First-principles data

## SnGeO$_2$ in R$\bar{3}$m, rhombohedral
PBEsol results
volume: 14.3 Å3/atom